First-principles data

crystal & symmetry & system & functional & remark & result & experiment \\
\hline
trigonal Li$_3$LaAs$_2$ & #164 & - & hybrid DFT (HSE06) & - & calculated E$_{gap}$ 0.85 eV & - \\
trigonal Nb$_2$W$_2$SeTe$_7$ & #156 & substitutional Sb impurity at the Te site (site 6 of 7), 1/21 substitution & r2SCAN+rVV10 & - & unit-cell parameter a 3.581 Å; c-axis length 27.97 Å; doped-site bond distance d$_{avg}$, averaged over the 3 nearest neighbours 2.880 Å; change in average atomic volume -0.233 % & - \\
monoclinic CrRh$_2$Te$_4$(001) surface & #12 & 5.9 Å thick layer & hybrid DFT (HSE06) & - & electron work function 4.91 eV & - \\
tetragonal NbW$_4$Mo$_5$(101) surface & #123 & 9.3 Å thick layer & DFT (LDA) & - & DOS near E$_F$ (about ±0.2 eV) 0.838 states/eV per atom & - \\
trigonal CoAl$_6$Ge$_2$ & #157 & neutral Al on the Ge site, 27 atoms per supercell, pure elements as reference & DFT (r2SCAN) & doubtful & E$_f$ 0.22 eV & - \\
Ga2SeSTe & Cc & - & DFT-PBEsol & - & polycrystalline transverse sound velocity 1.960 km s⁻¹; Θ$_D$ (elastic) 216.2 K & - \\
Sc2BiSbO8 & Cmmm & (010) surface, 10.4 Å film & hybrid DFT (HSE06) & - & calculated E$_{gap}$ 2.07 eV & - \\
ilmenite nickel titanate & - & - & mBEEF & not the ground state & highest spin magnetic moment among all atomic sites 1.652 μ_B & ordered moment 2.2 μB (trigonal, for Ni, 4.2 K) \\